formula; system; functional; remark; length of the new C-Ga bond in the product [Å]; length of the new In-N bond in the product [Å]
otherwise clean GaN(10-10); "reaction In(CH3)2* → InCH3* + CH3* (decomposition of an adsorbed fragment; the group's CH3 moves to a surface Ga atom that is three or more bonds from its site, and its In atom bonds to a surface N atom that is two bonds from its site) at two bonded surface atoms (Ga-H and N-In(CH3)2), 1.32 nm² cell"; r2SCAN+rVV10; the surface rearranged as it relaxed; 1.98; 2.18